First-principles data

1. 2H-CuInO2, (11-20) face, 8.3 Å thick: GGA-PBEsol theoretical bandgap energy 0.30 eV
2. Mg4SiGe [P4/mmm], Li substituting for Mg, 1 in 16: GGA-PBE ΔE_sub 0.06 eV
3. trigonal Cd2MgO3 [P3m1, #156], (11-20) face, 5.1 Å thick: HSE06@PBE theoretical bandgap energy 2.54 eV
4. KCuNb2O6 [R32], neutral O vacancy (3-fold site), 40-atom cell, from the pure elements: LDA (remark: doubtful: it includes the strain energy of another functional's geometry) E_f 5.24 eV
5. wurtzite BN, (11-20) face, 5.1 Å thick: GGA-PBE CBM depth below vacuum 2.65 eV [measured: BN (cubic, F-43m): electron affinity -0.3 eV]
6. rhombohedral LiNaO6Ta2 [R3, #146], neutral tantalum vacancy (V_Ta) (site 1 of 2), 40-atom simulation cell: GGA-PBEsol total spin moment per cell 1 Bohr magnetons, maximum site-projected spin moment 0.277 Bohr magnetons
7. monoclinic Al5As2PSb2 [C2, #5]: MACE-MPA-0 (machine-learned potential) modulus of rigidity (Hill average) 32.35 GPa, Hill-averaged Young's modulus 83.84 GPa, highest phonon frequency at q = 0 for the cell used in the calculation 374.1 cm^-1, mixing enthalpy with respect to C2 Al5As3Sb2 and C2 Al5P3Sb2 0.764 meV per atom
8. monoclinic ordered Si0.5Ge2.5N4 [Cc, #9], neutral nitrogen vacancy (V_N) (site 2 of 8), relative to the pure elements, supercell of 28 atoms: GGA-PBEsol E_f 3.60 eV
9. CsCl-type AlSc: GGA-PBEsol lattice constant a 3.344 Å, mass density 3.193 g/cc, ⟨d_NN⟩ 2.896 Å, mean bond length at the Al site for 8-fold coordination 2.896 Å [measured: a = 3.45 Å (CsCl type, 298 K)]
10. monoclinic ordered Hf0.5Ti0.5O2 [C2/m, #12], neutral hafnium vacancy (V_Hf), relative to the pure elements, supercell of 36 atoms: PET-OMat-S (machine-learned potential) E_f 16.54 eV
11. hexagonal NiPtSi [P-62m, #189]: MACE-MPA-0 (machine-learned potential) modulus of rigidity (Hill average) 41.18 GPa, Hill-averaged Young's modulus 115.5 GPa, elastic modulus C11 267.2 GPa, elastic modulus C12 207.2 GPa, elastic modulus C13 182.6 GPa, elastic modulus C33 191.3 GPa
12. NaTl-type CdLi, (111) face, 7.6 Å thick: LDA (VWN) (remark: doubtful: it includes the strain energy of another functional's geometry) surface energy per unit area 1.31 J/m²